A silicon–carbon divacancy in 4H-SiC (4H, charge state +1, S = 3/2, hexagonal C and Si sites (hh), approximately C_3v symmetry) was studied in r2SCAN on HSE06 geometries (remark: such values missed their lab check; a state with opposed spins is lower; not HSE06's ground state; not corrected for spin contamination), where its spin-spin contribution to the zero-field splitting D equals 1518 MHz and its magnitude of the zero-field splitting parameter E (spin-spin contribution only) equals 0.00 MHz.

C on O's site next to P on Si's site in α-quartz SiO2 (P3221) (charge +1, spin 1, about C1 symmetry) was studied in DD-PBE0 on HSE06 geometries (remark: such values missed their lab check; not corrected for spin contamination), where its spin-spin contribution to the zero-field splitting D equals 25069 MHz and its magnitude of the zero-field splitting parameter E (spin-spin contribution only) equals 288 MHz.